Simulation summary

Formula & Symmetry & Case & Theory & Mean outward shift of the defect site's first shell of neighbours [Å] & Largest shift of a host atom [Å] \\
\hline
LaYTl$_{2}$S$_{4}$ & P2/m, #10 & neutral Tl-on-La antisite defect, 32-atom simulation cell & DFT (r2SCAN) & -0.087 & 0.103 \\